Calculated properties

Task: estimate the ωB97M-V//ωB97X-D3(BJ) result for the gas-phase protolysis MoHCp(CO)3 + HCOOH → MoH(HCOO)(CO)3 + CpH (remark: this method missed its lab check on activation energies).
Answer: activation enthalpy at 298 K (from separated reactants, singlet path) 176.2 kJ/mol

Task: estimate the PW6B95-D3(BJ)//ωB97X-D3(BJ) result for the protolytic elimination of HCl from MoO2Cl2 + PH3 to form MoO2(PH2)Cl in the gas phase (remark: the same calculation in ωB97M-V missed its lab check on activation energies).
Answer: activation enthalpy at 298 K (from separated reactants, singlet path) 116.3 kJ/mol

Q: What does ωB97M-V//ωB97X-D3(BJ) give for the gas-phase ligand exchange SiH2ClCH3 + AlH3 → SiH3Cl + AlH2(CH3) (remark: not checked against measurements)?
A: The activation enthalpy at 298 K (from separated reactants, singlet path) is 79.3 kJ/mol.

Task: estimate the r²SCAN-D4//ωB97X-D3(BJ) result for the gas-phase silylation Cu(acac)2 + SiH2Cl2 → Cu(SiHCl2)(acac) + Hacac (Hacac: acetylacetone (enol), acac: acetylacetonate) (remark: not checked against measurements).
Answer: activation enthalpy at 298 K (from separated reactants, doublet path) 109.3 kJ/mol

Q: What does ωB97M-V//ωB97X-D3(BJ) give for the protolytic elimination of H2 from SiHCl2N(CH3)2 + HCl to form SiCl3N(CH3)2 in the gas phase (remark: this method missed its lab check on activation energies)?
A: The activation enthalpy at 298 K (from separated reactants, singlet path) is 150.2 kJ/mol.

Q: What does r²SCAN-D4//ωB97X-D3(BJ) give for the protolytic elimination of CH4 from In(CH3)3 + H2O2 to form In(CH3)2(OOH) in the gas phase (remark: the same calculation in ωB97M-V missed its lab check on activation energies)?
A: The activation enthalpy at 298 K (from separated reactants, singlet path) is 4.7 kJ/mol.

Task: estimate the ωB97M-V//ωB97X-D3(BJ) (ωB97X-V for some structures) result for the gas-phase oxidative addition Ru(PhEt) + H2S → RuH(PhEt)(SH) (PhEt: ethylbenzene) (remark: this method missed its lab check on activation energies; spin-contaminated).
Answer: activation enthalpy at 298 K (from separated reactants, singlet path) -47.6 kJ/mol

Task: estimate the ωB97M-V//ωB97X-D3(BJ) result for the gas-phase protolysis Al(CH3)2Cl + (CH3)3CNH2 → Al((CH3)3CNH)(CH3)Cl + CH4 (remark: this method missed its lab check on activation energies).
Answer: activation enthalpy at 298 K (from separated reactants, singlet path) 12.2 kJ/mol

Q: What does PBE0-D3(BJ)//ωB97X-D3(BJ) give for gas-phase Sn(N(CH3)2)4 + CH3OH → Sn(N(CH3)2)3(CH3O) + HN(CH3)2 (remark: the same calculation in ωB97M-V missed its lab check on activation energies)?
A: The activation enthalpy at 298 K (from separated reactants, singlet path) is -13.6 kJ/mol.

Task: estimate the ωB97M-V//ωB97X-D3(BJ) result for the protolysis reaction AlH(CH3)2(g) + (CH3)2NNH2(g) → Al(CH3N(CH3)NH)(CH3)2(g) + H2(g) (remark: this method missed its lab check on activation energies).
Answer: activation enthalpy at 298 K (from separated reactants, singlet path) -2.4 kJ/mol

Task: estimate the PBE0-D3(BJ)//ωB97X-D3(BJ) result for the gas-phase protolysis Ta(CH3O)I4 + CH3OH → Ta(CH3O)2I3 + HI (remark: the same calculation in ωB97M-V missed its lab check on activation energies).
Answer: activation enthalpy at 298 K (from separated reactants, singlet path) -10.4 kJ/mol

Task: estimate the r²SCAN-D4//ωB97X-D3(BJ) result for the protolysis reaction IrF6(g) + CH3C(O)OH(g) → Ir(CH3C(O)O)F5(g) + HF(g) (remark: the same calculation in ωB97M-V missed its lab check on activation energies; strong spin-orbit coupling is left out).
Answer: activation enthalpy at 298 K (from separated reactants, quartet path) 155.0 kJ/mol

Q: What does r²SCAN-D4//ωB97X-D3(BJ) give for the bimolecular gas-phase exchange ReCl5 + SiH2Cl2 → ReHCl4 + SiHCl3 (remark: not checked against measurements; strong spin-orbit coupling is left out)?
A: The activation enthalpy at 298 K (from separated reactants, triplet path) is 53.7 kJ/mol.

Q: What does PBE0-D3(BJ)//ωB97X-D3(BJ) give for the protolytic elimination of CH4 from BI(CH3)2 + HI to form BI2CH3 in the gas phase (remark: the same calculation in ωB97M-V missed its lab check on activation energies)?
A: The activation enthalpy at 298 K (from separated reactants, singlet path) is 73.2 kJ/mol.

Q: What does PW6B95-D3(BJ)//ωB97X-D3(BJ) give for the bimolecular gas-phase exchange RuCl4 + GeH4 → RuHCl3 + GeH3Cl (remark: not checked against measurements; a ground state's spin is unsure; spin-contaminated)?
A: The activation enthalpy at 298 K (from separated reactants, singlet path) is 55.4 kJ/mol.

Task: estimate the ωB97M-V//ωB97X-D3(BJ) result for the gas-phase protolysis MnCp2 + HCOOH → Mn(HCOO)Cp + CpH (remark: this method missed its lab check on activation energies; a ground state's spin is unsure).
Answer: activation enthalpy at 298 K (from separated reactants, sextet path) -2.9 kJ/mol